- kesterite CZGS, under biaxial strain of +3% in the (110) plane: DFT-HSE06 (remark: without LO-TO splitting) highest Γ-point phonon frequency 370 cm⁻¹
- Mg4SSe3 (R3m): HSEsol calculated electronic band gap 3.52 eV
- PtCuPTe2 (Cmc21, no. 36): PET-OMAD-S (machine-learned potential) volume per atom 21.4 Å³/atom
- Sr2Lu2Cu2Se3S3 (Cm, no. 8), +3% [010] uniaxial strain: DFT-r2SCAN total energy per atom referenced to zero strain 7.161 meV/atom, σ_uniaxial (tensile > 0) 3.373 GPa
- intermetallic VIr2Rh (P4/mmm, no. 123), (110) biaxial strain, ε_∥ = +2%, ε_⊥ = 0: DFT-r2SCAN mean nearest-neighbour (NN) spacing 2.693 Å, minimum first-shell distance around V 2.693 Å, maximum distance from V to its first-shell neighbors 2.747 Å
- MgO (Fm-3m): DD-RSH-CAM calculated electronic band gap 8.50 eV; vs experiment: band gap = 7.8 eV (magnesia)
- cubic double perovskite strontium aluminum tantalate, under biaxial strain of +3% in the (110) plane: DFT-r2SCAN total energy per atom referenced to zero strain 24.36 meV/atom, mean biaxial stress (tension positive) 10.47 GPa
- Ni2Si3 (nickel silicide) (P63/mmc, no. 194): DFT-HSE06 (remark: doubtful: it includes the strain energy of another functional's geometry) formation energy from the elements -0.40 eV atom⁻¹
- Pb2Sn3HgS6 (lead tin mercury sulfide) (Cm, no. 8): r²SCAN+SOC (remark: doubtful: it includes the strain energy of another functional's geometry) formation energy from the elements -0.42 eV atom⁻¹
- TiSi2C3 (P3m1, no. 156), -1% [0001] uniaxial strain: PET-OMat-S (machine-learned potential) total energy per atom referenced to zero strain 1.378 meV/atom, σ_uniaxial (tensile > 0) -3.783 GPa
- SnGe3SeS2Te (Pm, no. 6): DFT (LDA) (remark: doubtful: it includes the strain energy of another functional's geometry) mixing enthalpy with respect to Pm SnGe3Se3Te and Pm SnGe3S3Te 5.410 meV/atom
- Pb3ZnS3Te (Pm, no. 6): HISS volume per atom 32.1 Å³/atom
- GaIn4P2As3 (Imm2, no. 44): SOGGA volume per atom 25.6 Å³/atom
- Ba3Sr4O7 (barium strontium oxide) (Immm, no. 71), -1.2% [001] uniaxial strain: DFT-PBEsol calculated electronic band gap 2.32 eV
- RbPtO6Cl (P312, no. 149), +1% [0001] uniaxial strain: r²SCAN0+SOC calculated electronic band gap 4.38 eV
- Au2In2Sb (gold indium antimonide) (P-3m1, no. 164), -4.5% [11-20] uniaxial strain: DFT-r2SCAN volume per atom 24.0 Å³/atom